First-principles data

Ca2AgIn (space group P4/mmm) by PBEsol → elastic constant C33 50.14 GPa, elastic constant C44 32.99 GPa, Poisson's ratio (Hill average) 0.289, longitudinal speed of sound in a polycrystal 3.695 km/s, transverse speed of sound in a polycrystal 2.014 km/s, elastic Debye temperature 226.4 K
tetragonal Zr₂ReRh (space group #123) by HSE06 → elastic constant C33 340.2 GPa, elastic constant C44 66.08 GPa, Poisson's ratio (Hill average) 0.313, longitudinal speed of sound in a polycrystal 5.212 km/s, transverse speed of sound in a polycrystal 2.717 km/s, elastic Debye temperature 348.1 K
tetragonal TiIr₅P (space group #123) by PBEsol → elastic constant C33 507.4 GPa, elastic constant C44 155.7 GPa, Poisson's ratio (Hill average) 0.278, longitudinal speed of sound in a polycrystal 5.515 km/s, transverse speed of sound in a polycrystal 3.060 km/s, elastic Debye temperature 419.4 K
trigonal KBaBiI₆ (space group #149) by PBEsol → elastic constant C33 9.70 GPa, elastic constant C44 3.10 GPa, Poisson's ratio (Hill average) 0.373, longitudinal speed of sound in a polycrystal 1.728 km/s, transverse speed of sound in a polycrystal 0.778 km/s, elastic Debye temperature 71.34 K
tetragonal Au₆In (space group #123) by PBEsol → elastic constant C33 151.2 GPa, elastic constant C44 27.64 GPa, Poisson's ratio (Hill average) 0.413, longitudinal speed of sound in a polycrystal 3.215 km/s, transverse speed of sound in a polycrystal 1.240 km/s, elastic Debye temperature 157.3 K
trigonal RbCaSbBr₆ (space group #149) by PBEsol → elastic constant C33 8.62 GPa, elastic constant C44 4.97 GPa, Poisson's ratio (Hill average) 0.333, longitudinal speed of sound in a polycrystal 2.136 km/s, transverse speed of sound in a polycrystal 1.070 km/s, elastic Debye temperature 105.8 K
tetragonal Mg₃Sc₄Ru (space group #123) by HSE06 → elastic constant C33 71.27 GPa, elastic constant C44 57.19 GPa, Poisson's ratio (Hill average) 0.236, longitudinal speed of sound in a polycrystal 5.841 km/s, transverse speed of sound in a polycrystal 3.435 km/s, elastic Debye temperature 405.6 K
rhombohedral LiScAlBiO₆ (space group #146) by PBEsol → elastic constant C33 244.1 GPa, elastic constant C44 71.12 GPa, highest zone-centre vibration of the computed cell 669.2 cm⁻¹, energy of mixing from LiSc2BiO6 and LiAl2BiO6 in the R3 structure 18.93 meV/atom, Poisson's ratio (Hill average) 0.275, longitudinal speed of sound in a polycrystal 6.298 km/s
rhombohedral Cd₃ZnS₃Te (space group #160) by LC-ωPBE → elastic constant C33 111.1 GPa, elastic constant C44 19.53 GPa, Poisson's ratio (Hill average) 0.351, longitudinal speed of sound in a polycrystal 4.317 km/s, transverse speed of sound in a polycrystal 2.069 km/s, elastic Debye temperature 236.7 K
tetragonal BaTiN₂ (space group #129) by LDA → elastic constant C33 156.5 GPa, elastic constant C44 36.30 GPa, Poisson's ratio (Hill average) 0.317, longitudinal speed of sound in a polycrystal 5.776 km/s, transverse speed of sound in a polycrystal 2.989 km/s, elastic Debye temperature 401.5 K
Y2RhNi (space group P4/mmm) by r²SCAN → elastic constant C33 159.1 GPa, elastic constant C44 36.40 GPa, Poisson's ratio (Hill average) 0.337, longitudinal speed of sound in a polycrystal 4.569 km/s, transverse speed of sound in a polycrystal 2.268 km/s, elastic Debye temperature 281.2 K
BaCaBiAsO6 (space group R3) by PBEsol → elastic constant C33 199.9 GPa, elastic constant C44 48.51 GPa, Poisson's ratio (Hill average) 0.309, longitudinal speed of sound in a polycrystal 5.462 km/s, transverse speed of sound in a polycrystal 2.874 km/s, elastic Debye temperature 399.6 K
rhombohedral RbLi₂SbBr₆ (space group #148) by vdW-DF-cx → elastic constant C33 22.17 GPa, elastic constant C44 6.10 GPa, Poisson's ratio (Hill average) 0.290, longitudinal speed of sound in a polycrystal 2.745 km/s, transverse speed of sound in a polycrystal 1.493 km/s, elastic Debye temperature 155.7 K
trigonal SrScZn₂Ga₂ (space group #164) by PBEsol → elastic constant C33 89.32 GPa, elastic constant C44 34.75 GPa, Drude plasma energy (mean over directions) 3.991 eV, Drude plasma energy (in the basal plane) 4.332 eV, Drude plasma energy (along c) 3.203 eV, resistivity times mean free path, ρλ (mean over directions) 17.57 10⁻¹⁶ Ω m²
tetragonal In₃B₂As₅ (space group #119) by PBEsol → elastic constant C33 128.9 GPa, elastic constant C44 39.90 GPa, Poisson's ratio (Hill average) 0.306, Vickers hardness (empirical estimate) 5.064 GPa, longitudinal speed of sound in a polycrystal 4.580 km/s, transverse speed of sound in a polycrystal 2.423 km/s
tetragonal ZrTi₂AlB (space group #123) by PBEsol → elastic constant C33 319.2 GPa, elastic constant C44 69.94 GPa, Poisson's ratio (Hill average) 0.208, longitudinal speed of sound in a polycrystal 7.562 km/s, transverse speed of sound in a polycrystal 4.589 km/s, elastic Debye temperature 592.9 K
tetragonal NbNi₆Cd (space group #123) by HSE06 → elastic constant C33 254.0 GPa, elastic constant C44 104.7 GPa, Poisson's ratio (Hill average) 0.309, longitudinal speed of sound in a polycrystal 5.563 km/s, transverse speed of sound in a polycrystal 2.925 km/s, elastic Debye temperature 422.7 K
Y3Zn2Ga (space group P4/mmm) by PBEsol → elastic constant C33 99.98 GPa, elastic constant C44 55.69 GPa, Poisson's ratio (Hill average) 0.271, longitudinal speed of sound in a polycrystal 4.498 km/s, transverse speed of sound in a polycrystal 2.523 km/s, elastic Debye temperature 298.8 K
rhombohedral CdZn₃O₄ (space group #166) by PBEsol → elastic constant C33 281.8 GPa, elastic constant C44 58.32 GPa, Poisson's ratio (Hill average) 0.347, longitudinal speed of sound in a polycrystal 5.897 km/s, transverse speed of sound in a polycrystal 2.855 km/s, elastic Debye temperature 436.6 K
tetragonal B₃N₂P (space group #119) by GFN1-xTB (tight binding) → elastic constant C33 535.2 GPa, elastic constant C44 264.2 GPa, Poisson's ratio (Hill average) 0.173, Vickers hardness (empirical estimate) 34.92 GPa, longitudinal speed of sound in a polycrystal 13.43 km/s, transverse speed of sound in a polycrystal 8.442 km/s
Zr3Cu2 (space group I4/mmm) by PBEsol → elastic constant C33 154.0 GPa, elastic constant C44 68.19 GPa, Poisson's ratio (Hill average) 0.319, longitudinal speed of sound in a polycrystal 4.926 km/s, transverse speed of sound in a polycrystal 2.537 km/s, elastic Debye temperature 323.6 K [experiment: Zr3Cu2 (amorphous): Debye temperature = 180 K]
rhombohedral Na₂CaSnCl₆ (space group #146) by B3LYP+SOC → elastic constant C33 33.33 GPa, elastic constant C44 12.00 GPa, Poisson's ratio (Hill average) 0.316, longitudinal speed of sound in a polycrystal 3.886 km/s, transverse speed of sound in a polycrystal 2.014 km/s, elastic Debye temperature 219.7 K
trigonal SrLa (space group #164) by PBEsol → elastic constant C33 41.95 GPa, elastic constant C44 7.00 GPa, Drude plasma energy (mean over directions) 2.376 eV, Drude plasma energy (in the basal plane) 2.353 eV, Drude plasma energy (along c) 2.419 eV, resistivity times mean free path, ρλ (mean over directions) 27.28 10⁻¹⁶ Ω m²
trigonal Pt₃Mg₂Cu (space group #164) by PBEsol → elastic constant C33 285.2 GPa, elastic constant C44 55.70 GPa, Poisson's ratio (Hill average) 0.349, longitudinal speed of sound in a polycrystal 4.247 km/s, transverse speed of sound in a polycrystal 2.047 km/s, elastic Debye temperature 278.3 K
trigonal CoNiW₂As₄ (space group #164) by HSE06 → elastic constant C33 322.4 GPa, elastic constant C44 143.7 GPa, Poisson's ratio (Hill average) 0.262, longitudinal speed of sound in a polycrystal 5.518 km/s, transverse speed of sound in a polycrystal 3.133 km/s, elastic Debye temperature 422.6 K
rhombohedral Ge₃C (space group #166) by PBEsol → elastic constant C33 227.6 GPa, elastic constant C44 53.07 GPa, Poisson's ratio (Hill average) 0.243, Vickers hardness (empirical estimate) 8.676 GPa, longitudinal speed of sound in a polycrystal 5.522 km/s, transverse speed of sound in a polycrystal 3.216 km/s
trigonal Al₂NP (space group #156) by vdW-DF2 → elastic constant C33 230.4 GPa, elastic constant C44 56.20 GPa, Poisson's ratio (Hill average) 0.241, Vickers hardness (empirical estimate) 9.642 GPa, longitudinal speed of sound in a polycrystal 8.500 km/s, transverse speed of sound in a polycrystal 4.968 km/s
rhombohedral La₂CoNiSe₆ (space group #148) by PBEsol → elastic constant C33 107.6 GPa, elastic constant C44 16.81 GPa, Poisson's ratio (Hill average) 0.403, longitudinal speed of sound in a polycrystal 4.075 km/s, transverse speed of sound in a polycrystal 1.641 km/s, elastic Debye temperature 202.2 K
Ag5Co (space group P4/mmm) by PBEsol → elastic constant C33 153.7 GPa, elastic constant C44 60.35 GPa, highest zone-centre vibration of the computed cell 213.3 cm⁻¹, largest spin moment on one atom 1.760 μB, Poisson's ratio (Hill average) 0.359, longitudinal speed of sound in a polycrystal 4.172 km/s
tetragonal HfTiN₂O (space group #107) by PBEsol → elastic constant C33 269.4 GPa, elastic constant C44 22.30 GPa, Poisson's ratio (Hill average) 0.383, longitudinal speed of sound in a polycrystal 6.269 km/s, transverse speed of sound in a polycrystal 2.731 km/s, elastic Debye temperature 368.5 K
Cd2GeSiN4 (space group I-4) by GAM → elastic constant C33 176.0 GPa, elastic constant C44 117.3 GPa, Poisson's ratio (Hill average) 0.263, longitudinal speed of sound in a polycrystal 6.395 km/s, transverse speed of sound in a polycrystal 3.628 km/s, elastic Debye temperature 510.9 K
tetragonal Ni₅InP (space group #123) by PBEsol → elastic constant C33 301.5 GPa, elastic constant C44 80.96 GPa, Poisson's ratio (Hill average) 0.315, longitudinal speed of sound in a polycrystal 5.911 km/s, transverse speed of sound in a polycrystal 3.070 km/s, elastic Debye temperature 446.7 K